First-principles data

crystal  space group  system  theory  remark  result
amorphous 3:1:1 indium-gallium-zinc oxide  -  O atom (bonded to 2 In and 2 Zn; 3.10 Å from the defect) at interstitial H (charge -1; as H on metal; nearest metals Zn at 1.6 Å, Zn at 1.7 Å, In at 2.6 Å, In at 2.7 Å and In at 3.5 Å)  r2SCAN  not checked against measurements; a learned potential made the glass; usually not the lowest form at this charge; includes a lasting rearrangement of the glass; without the cell's charged background, about 0.2 eV higher per unit of positive charge; with the core hole its sign may differ  initial-state ΔBE(O 1s) vs. the O mean in the defect-free film 0.26 eV; initial-state O 1s core-level binding energy shift relative to the same atom in the defect-free structure -0.04 eV
aqueous cleavage of the Si-O bond of Si(OH)2-O in the ring Si(OH)2O(Si(OH)2O) (a cluster model of strained SiO2) by HF with H3O⁺  -  3 further explicit waters, etchant at 1 mol/L, its parts already together, associative path  B3LYP-D4/C-PCM  this method missed its lab check  free energy rise between the two structures that determine the ωB97M-V barrier (25 °C) 23.8 kJ mol⁻¹
monoclinic HfO2  P21/c  interstitial O next to interstitial O, charge +2, C1 symmetry, local vibrational mode: the only one, mainly a stretch of O-O  r2SCAN  -  share of the mode's kinetic energy (on the defect's O with the longer distance to its nearest O) 0.50; mode kinetic energy fraction on O at 1.49 Å from the defect's O 0.49
the bcc Mo(110) / 4 atomic planes of rock-salt TaN(001) / bcc Mo(110) junction  -  listed from the bottom up, matched at 7:5:7 surface cells, strained by up to 0.9%, each crystal's close-packed rows turned from the last one's by 9° then 9°  r2SCAN  this method missed its lab check; an idealized interface  interfacial adhesion energy of the top Mo on TaN 3.47 J m-2
gas-phase dissociation In(MeCp)Me⁺ → In(MeCp)⁺ + CH3  -  -  ωB97M-V//ωB97X-D3(BJ)  not checked against measurements; a structure keeps a stray imaginary mode  D(0 K) 2.07 eV
R-type BN homobilayer with Ab Bc stacking  -  at +4% biaxial strain, sites lettered from the bottom, anions in capitals  HSE06-D3(BJ) on r²SCAN+rVV10 geometries  not checked against measurements  potential step (top vacuum minus bottom vacuum) 134.7 mV
Al2Ti  #65  Ti_Al-V_Al pair, with the a axis shorter than b  r2SCAN  not checked against measurements; uses lower magnetic states in which it wasn't relaxed  activation volume of migration along the b axis 2.4 Å³; harmonic transition state theory (hTST) attempt frequency for jumps along b 13 THz; modulus of the imaginary phonon frequency at the saddle-point configuration, jump along [010] 4.6 THz
amorphous indium gallium oxide with an atomic In:Ga ratio of 1:5  -  In atom (neighbours O at 2.06, 2.12, 2.16, 2.17, 2.27 and 2.36 Å; nearest metal Ga at 3.06 Å; 4.3 Å from the defect) at an O vacancy holding one H (charge 0; as H on metal; the missing O was bonded to 1 In and 2 Ga; nearest metals Ga at 1.8 Å, In at 2.1 Å, Ga at 2.7 Å, Ga at 3.5 Å and Ga at 3.6 Å)  HSE06 on r²SCAN geometries  not checked against measurements; a learned potential made the glass; it may ionize in a larger cell; this method's Ga and In couplings were 30 to 70% too small in two measured radicals; the isotropic part lacks core polarization; this form is never the stable one in HSE06  isotropic ¹¹⁵In HFCC 146 MHz; smallest-magnitude principal value of the ¹¹⁵In hyperfine tensor 145 MHz; middle eigenvalue of the In-115 hyperfine matrix (ordered by magnitude) 145 MHz; principal hyperfine parameter Aii of ¹¹⁵In (largest in magnitude) 149 MHz
cleavage of the TaF4–F bond in gas-phase TaF5  -  -  CCSD(T)//ωB97X-D3(BJ)  not checked against measurements  bond dissociation energy (BDE) at 0 K 6.01 eV
bare Pnma-NiSi(010) (shortest cell edge along b)  -  N atom (bonded to 2 C and Si; one of 2 alike) of intact adsorbed SiH(NMe2)3, coverage 0.89 per nm²  r²SCAN ΔSCF on r²SCAN+rVV10 geometries  not checked against measurements; the thin slab distorts; the surface is metastable, as it has a lower form; at best metastable, as a reacted form is lower  initial-state part of the N 1s shift (relative to N bonded to 2 C and Si in gaseous SiH(NMe2)3, after adding the adsorbate-free surface's work function) 1.53 eV
amorphous 3:2:1 indium-gallium-zinc oxide  -  O atom (bonded to 3 In and 1 Ga at 1.92 to 2.44 Å), defect-free, quenched sample 1  LAK on r²SCAN geometries  such values missed their lab check; a learned potential made the glass  ¹⁷O quadrupole coupling constant (C_Q) 2.91 MHz
aluminum nitride  -  Y-for-Al substitution (Y_Al), neutral, 1e20 defects/cm³  r²SCAN + T-matrix and Boltzmann transport  this method missed its lab check  ⟨τph-def⁻¹⟩ at 2 THz (mass difference only) 0.75 ns⁻¹; ⟨τph-def⁻¹⟩ at 3 THz (mass difference only) 5.5 ns⁻¹; ⟨τph-def⁻¹⟩ at 4 THz (mass difference only) 33 ns⁻¹; ⟨τph-def⁻¹⟩ at 6 THz (mass difference only) 200 ns⁻¹; ⟨τph-def⁻¹⟩ at 8 THz (mass difference only) 60 ns⁻¹; ⟨τph-def⁻¹⟩ at 12 THz (mass difference only) 62 ns⁻¹
third intermediate in the aqueous cleavage of the Zr-O bond of Zr(OH)3-OZr(OH)3 (a cluster model of ZrO2) by HF2⁻  -  3 further explicit waters, etchant at 1 mol/L, a path on which the metal first binds the new group; at this point: with the bond whole and a new group other than water on the metal  B3LYP-D4/C-PCM  -  Zr–O_LG distance (LG: leaving group) 2.148 Å
platinum  #225  F at a vacancy trap site, F next to 12 Pt, including the vacancy's formation, F taken from HF with release of H2  r2SCAN  not checked against measurements; run without spin, though r2SCAN would give the crystal moments  solution energy without ZPE correction 3.09 eV; heat of solution with zero-point correction 3.00 eV
splitting of chemisorbed CH3O into adsorbed CH3 and an oxygen adatom on Si-terminated C54-type TiSi2(111)  -  -  optB88-vdW//rev-vdW-DF2  not checked against measurements  surface reaction energy ΔE, each adsorbate in its own cell -0.95 eV
an isolated pair of neutral O and Bi atoms  -  lowest electronic state found, relative to the separate atoms  scalar-relativistic PBE0  not checked against measurements  E_int at R = 0.2 Å 10442.9 eV; E_int at R = 0.25 Å 6498.1 eV; E_int at R = 0.3 Å 4207.1 eV; E_int at R = 0.35 Å 2845.9 eV; E_int at R = 0.4 Å 2001.9 eV; E_int at R = 0.45 Å 1447.4 eV